Computed values

- Cd4S2SeTe (Cm): Stillinger-Weber (force field) volume 27.7 Å³/atom